First-principles data

- spinel Si3N4: GGA-PBE ΔE relative to P31c 147.0 meV per atom